We ran WC on tetragonal BiFe2KAs (I4mm, #107) (+1.5% biaxial strain in the (100) plane) and found that its calculated band gap is 0.00 eV.
When orthorhombic In3PAs2 (C222, #21) is calculated with GFN1-xTB (tight binding), the relative energy E_rel (reference: I-4m2 ordering) is -2.764 meV per atom.